Calculated properties

| formula | space group | system | theory | remark | energy relative to the C2/c phase [meV atom⁻¹] |
|---|---|---|---|---|---|
| post-perovskite MgGeO3 | - | - | MACE-MPA-0 (machine-learned potential) | - | 169.5 |
| tetragonal SiO2 | I41/amd, #141 | - | DFT-PBEsol | doubtful | 109.6 |
| Ta2O5 | Cmmm | - | SevenNet-0 (machine-learned potential) | - | -13.50 |
| ferroelectric LiTaO3 | R3c | started as Cc | MACE-MPA-0 (machine-learned potential) | - | -52.17 |
| beta-quartz GeO2 | - | - | MACE-MPA-0 (machine-learned potential) | - | 32.59 |